Calculated properties

- interface between Pt (111) and CeO₂ (111): r2SCAN+rVV10 spacing 2.05 Å
- Pnnm FeAs2(101) on Fm-3m SrO(100): r2SCAN+rVV10 work of separation 0.759 J/m², shortest distance across 2.00 Å, interface dipole 3.03 eV
- Pt₂Si (112)/LaTaO₄ (100) stack: r2SCAN+rVV10 with HSE06 band edges (remark: this method failed a lab check: a barrier's change between two metals on one substrate) electron barrier 1.93 eV, hole barrier 3.07 eV
- Au (111)/NaLuS₂ (0001) stack: r2SCAN+rVV10 with HSE06 band edges (remark: this method failed a lab check: a barrier's change between two metals on one substrate) electron barrier 2.92 eV, hole barrier 0.328 eV
- MgWO₄ (010)/TiO₂ (100) [P4₂/mnm] stack: r2SCAN+rVV10 work of separation 0.426 J/m², shortest distance across 2.05 Å, interface dipole -0.506 eV
- InBr (110)/rhombohedral Al₂O₃ (011̄2) stack: r2SCAN+rVV10 work of separation 0.621 J/m², shortest distance across 2.39 Å, interface dipole 0.665 eV
- Pt(111) on HfO2(001) (tetragonal zirconia structure): r2SCAN+rVV10 spacing 2.02 Å
- Fm-3m CoSi2(111) on C2/c LuNbO4(22-1): r2SCAN+rVV10 (remark: this method failed a lab check: work of separation) work of separation 1.51 J/m²